DFT results

tetragonal Mg1 Sc2 Zn1(110) slab in P4mm, 11.1 Å thick / DFT (r2SCAN) / DOS within ~0.2 eV of EF: 1.057 states/eV per atom
monoclinic Al4 As5 In4 Sb3 in Cm / hybrid DFT (HSE06) / calculated widest gap in the density of states around EF: 0.728 eV / calculated energy separation between the highest filled and lowest empty states: 0.728 eV
Au1 Ga1 Zr1, thin (11-20)-oriented layer, ca. 9 Å thick, outermost gold exchanged for zinc / DFT (r2SCAN) / work function φ: 4.6 eV
monoclinic As1 Co4 P3 S4 in Cm / PET-OMat-S (machine-learned potential) / cell volume per atom: 14 Å^3/atom